Calculated properties

With SOGGA, we obtain for the point defect $\mathrm{H_{i}}^{0}$ in K$_2$Ca$_2$PAs (space group P4mm, No. 99) (vs. pure elements, 24 atoms/cell) (remark: doubtful: it includes the strain energy of another functional's geometry) a formation energy of 1.12 eV.